Calculated properties

At the r2SCAN molecular dynamics level, the recoil ejection of Sn from the surface of bare rutile SnO2(110) (kick along the outward normal to the Sn atom, which has 5 Sn-O bonds to the surface and lies 1.59 Å below the highest atom, 1.29 nm² cell at 0 K, one trajectory after a recoil of 16.08 eV) shows a F_restoring on Sn at t = 10.17 fs of 4.03 eV/Å, a F_restoring on Sn at t = 21.6 fs of 2.67 eV/Å, a F_restoring on Sn at t = 33.82 fs of 3.19 eV/Å, a F_restoring on Sn at t = 44.66 fs of 3.05 eV/Å, a F_restoring on Sn at t = 58.66 fs of 4.14 eV/Å and a F_restoring on Sn at t = 71.81 fs of 4.11 eV/Å.